DFT results

When Pd8PI [P-4] (+2% uniaxial strain along [110]) is calculated with DFT (PBE), the N(E) within ~0.2 eV of EF is 0.486 states/eV per atom, the ΔE vs. the undeformed cell is 2.041 meV/atom and the uniaxial stress σ (positive in tension) is 1.953 GPa. When Ag4Bi [Ccce] (at 0.5 GPa) is calculated with r²SCAN+rVV10, the N(E) within ~0.2 eV of EF is 0.300 states/eV per atom. When CaPd2ZrSn2 [R3m] is calculated with DFT (PBE), the N(E) within ~0.2 eV of EF is 0.738 states/eV per atom. When CoAgB2 [Amm2] is calculated with DFT (r2SCAN), the N(E) within ~0.2 eV of EF is 0.379 states/eV per atom and the mean Fermi velocity ⟨vF⟩ is 3.190 10⁵ m/s. When PbSiGe2 [P-4m2] is calculated with DFT (PBEsol), the N(E) within ~0.2 eV of EF is 0.091 states/eV per atom. When PtBi2 [P31m] (-3% biaxial strain in the (0001) plane) is calculated with DFT (PBE), the N(E) within ~0.2 eV of EF is 0.345 states/eV per atom and the ⟨σ∥⟩ (tension positive) is -3.181 GPa. We ran DFT (PBE) on Rb2CdSnBr6 [P4/mmm] and found that its N(E) within ~0.2 eV of EF is 0.009 states/eV per atom. We ran SCAN on VW2Ge3Si3 [Cm] (-3% biaxial strain in the (001) plane) and found that its N(E) within ~0.2 eV of EF is 0.298 states/eV per atom. We ran rev-vdW-DF2 on NiBNP [P-6m2] (-1.2% biaxial strain in the (0001) plane) and found that its N(E) within ~0.2 eV of EF is 0.516 states/eV per atom, its ΔE vs. the undeformed cell is 7.399 meV/atom and its ⟨σ∥⟩ (tension positive) is -7.267 GPa. We ran DFT (r2SCAN) on RuNiAg [Fmm2] and found that its N(E) within ~0.2 eV of EF is 0.859 states/eV per atom, its mean Fermi velocity ⟨vF⟩ is 4.144 10⁵ m/s, its spin polarization ratio near the Fermi energy is -47.27 % and its maximum atom-resolved spin moment is 1.224 Bohr magnetons. We ran DFT (LDA) on NbWO5 [I4mm] and found that its N(E) within ~0.2 eV of EF is 0.273 states/eV per atom. We ran DFT (PBEsol) on Hg2HfZrSi2 [P-3m1] and found that its N(E) within ~0.2 eV of EF is 0.735 states/eV per atom. When PdCuSn8 [C222] (-2.4% uniaxial strain along [100]) is calculated with DFT (PBE), the N(E) within ~0.2 eV of EF is 0.412 states/eV per atom and the uniaxial stress σ (positive in tension) is -0.984 GPa. When AuGa8Sb [C222] is calculated with DFT (PBE), the N(E) within ~0.2 eV of EF is 0.379 states/eV per atom. We ran PBE+D3(BJ) on MoPBr [P-6m2] (at 1.5 GPa) and found that its N(E) within ~0.2 eV of EF is 0.854 states/eV per atom. When D022-TiGa3 (+1.6% biaxial strain in the (100) plane, other dimensions held) is calculated with DFT (PBE), the N(E) within ~0.2 eV of EF is 0.358 states/eV per atom, the mean Fermi velocity ⟨vF⟩ is 5.556 10⁵ m/s, the ΔE vs. the undeformed cell is 5.582 meV/atom and the ⟨σ∥⟩ (tension positive) is 3.295 GPa. When La2Au2SnAs [P-6m2] (-2% biaxial strain in the (0001) plane) is calculated with DFT (PBEsol), the N(E) within ~0.2 eV of EF is 0.922 states/eV per atom. We ran DFT (PBEsol) on hexagonal rhenium diboride and found that its N(E) within ~0.2 eV of EF is 0.207 states/eV per atom. When HfTi4N5 [I4/m] (+1% uniaxial strain along [001]) is calculated with DFT (PBE), the N(E) within ~0.2 eV of EF is 0.433 states/eV per atom, the ΔE vs. the undeformed cell is 1.492 meV/atom and the uniaxial stress σ (positive in tension) is 5.046 GPa. When hexagonal nickel selenide (at 5 GPa) is calculated with SCAN, the N(E) within ~0.2 eV of EF is 0.596 states/eV per atom and the mean Fermi velocity ⟨vF⟩ is 4.317 10⁵ m/s. We ran DFT (r2SCAN) on TiWN [Cmmm] and found that its N(E) within ~0.2 eV of EF is 0.604 states/eV per atom. We ran BLYP on YSc2N3 [I4/mmm] (-2.25% biaxial strain in the (110) plane, other dimensions held) and found that its N(E) within ~0.2 eV of EF is 0.018 states/eV per atom. We ran DFT (LDA) on TiTaAl4 [Amm2] and found that its N(E) within ~0.2 eV of EF is 0.407 states/eV per atom. When hafnium ditelluride [P-3m1] is calculated with rev-vdW-DF2, the N(E) within ~0.2 eV of EF is 0.243 states/eV per atom and the mean Fermi velocity ⟨vF⟩ is 4.206 10⁵ m/s.